Rb3YCl6 (rubidium yttrium chloride) (P42/m) | r2SCAN+rVV10 | E_f: -2.5 eV per atom
Li2CrF4 (lithium chromium fluoride) (P4/mcc) | r2SCAN+U | E_f: -2.9 eV per atom